| compound | symmetry | case | method | remark | E$_{surf}$ [J/m²] |
|---|---|---|---|---|---|
| SrAuBiSe$_{3}$(0 1 0) slab | P2$_{1}$/m | film thickness 12.2 Å | DFT (PBEsol) | - | 0.42 |
| CaFeC(1 0 0) slab | P4/nmm | film thickness 12.0 Å | DFT (PBEsol) | - | 1.66 |
| ordered Mg$_{0.2}$Cd$_{0.4}$Hg$_{0.4}$S(1 0 0) slab | Imm2 | film thickness 8.2 Å | PBEsol+D3 | doubtful: it includes the strain energy of another functional's geometry | 0.59 |
| InAlSe2 | Cc | (010) surface, 8.7 Å film | BEEF-vdW | doubtful: it includes the strain energy of another functional's geometry | 0.18 |
| Sc$_{3}$Ru$_{2}$Co(0 1 0) slab | Cmmm | film thickness 13.3 Å | DFT (r2SCAN) | - | 2.10 |
| Gd2S3-type scandium oxide(1 0 0) slab | - | film thickness 8.4 Å | r2SCAN+rVV10 | - | 1.02 |
| RuPt8 | I4/mmm | (110) surface, 5.9 Å film | hybrid DFT (HSE06) | doubtful: it includes the strain energy of another functional's geometry | 1.88 |
| SrNi$_{2}$Si(1 0 0) slab | Pmmn | film thickness 4.0 Å | DFT (LDA) | doubtful: it includes the strain energy of another functional's geometry | 1.47 |
| NpS$_{2}$(0 0 1) slab | P4/nmm | film thickness 22.4 Å | DFT (LDA) | doubtful: it includes the strain energy of another functional's geometry | 0.78 |
| YCuPb(10$\bar{1}$0) slab | P6$_{3}$mc | film thickness 15.8 Å | DFT (r2SCAN) | - | 1.40 |
| TaAlB(0 0 1) slab | Cmcm | film thickness 6.2 Å | DFT (r2SCAN) | - | 2.58 |
| TaPt$_{4}$(1 1 0) slab | I4/m | film thickness 13.3 Å | PET-MAD-S 1.6 (machine-learned potential) | - | 2.27 |
| ZnIn$_{2}$GeN$_{4}$(1 0 0) slab | I$\bar{4}$2m | film thickness 9.5 Å | HISS | doubtful: it includes the strain energy of another functional's geometry | 2.84 |
| ordered CdSe$_{0.2}$Te$_{0.8}$(0 1 0) slab | Imm2 | film thickness 11.3 Å | PBEsol+D3 | doubtful: it includes the strain energy of another functional's geometry | 0.46 |
| LaN$_{2}$(1 1 0) slab | Fm$\bar{3}$m | film thickness 8.1 Å | DFT (r2SCAN) | - | -2.14 |
| Hf$_{2}$TaSi$_{2}$(1 0 0) slab | P4/mbm | film thickness 10.2 Å | rMS-RPBEl | doubtful: it includes the strain energy of another functional's geometry | 2.67 |
| Pt2SnBi | P-6m2 | (11-20) surface, 6.4 Å film | hybrid DFT (HSE06) | doubtful: it includes the strain energy of another functional's geometry | 0.89 |
| Ce1 Cu2 Si2(100) surface | I4/mmm, No. 139 | slab thickness = 6.0 Å | HISS | doubtful: it includes the strain energy of another functional's geometry | 1.85 |
| TaPtCuZn | F-43m | (110) surface, 13.0 Å film | OFR2 | doubtful: it includes the strain energy of another functional's geometry | 1.97 |
| HfZrSi2 | P4/mmm | (110) surface, 13.3 Å film | DFT (PBEsol) | - | 1.22 |
| Ni$_{8}$InSn$_{2}$(0 0 1) slab | Immm | film thickness 16.4 Å | hybrid DFT (HSE06) | doubtful: it includes the strain energy of another functional's geometry | 1.84 |
| nickel trifluoride(11$\bar{2}$0) slab | R$\bar{3}$ | film thickness 9.6 Å | vdW-DF | doubtful: it includes the strain energy of another functional's geometry | 0.82 |
| Ba$_{6}$PtAs$_{2}$(0 1 0) slab | C2/m | film thickness 4.6 Å | DFT (r2SCAN) | doubtful: it includes the strain energy of another functional's geometry | 0.46 |
| MnFe$_{4}$PtNi$_{2}$(0 1 0) slab | Cm | film thickness 5.4 Å | DFT (PBEsol) | - | 2.40 |
| Ra2MgF6 | I4/mmm | (100) surface, 8.2 Å film | HSE12 | doubtful: it includes the strain energy of another functional's geometry | 0.44 |
| Ti$_{6}$CN$_{3}$(1 0 0) slab | P2$_{1}$/m | film thickness 8.0 Å | DFT (PBEsol) | - | 2.67 |
| Mg$_{4}$Rh$_{2}$PtAu(10$\bar{1}$0) slab | R$\bar{3}$m | film thickness 5.1 Å | DFT (r2SCAN) | - | 1.72 |
| VRuO3 | P-1 | (010) surface, 16.9 Å film | DFT (PBEsol) | doubtful | 1.39 |
| W5Ir4Ni | P4/mmm | (110) surface, 3.9 Å film | SevenNet-l3i5 (machine-learned potential) | - | 2.35 |
| La$_{6}$NiSn$_{2}$(1 1 1) slab | Fm$\bar{3}$m | film thickness 11.7 Å | DFT (r2SCAN) | - | 0.67 |
| ilmenite-type zinc metastannate(11$\bar{2}$0) slab | R$\bar{3}$ | film thickness 8.0 Å | rigid-ion Morse (force field) | - | 1.80 |
| SrYAu$_{2}$Zn$_{2}$(11$\bar{2}$0) slab | P$\bar{3}$m1 | film thickness 4.5 Å | vdW-DF2 | doubtful: it includes the strain energy of another functional's geometry | 0.68 |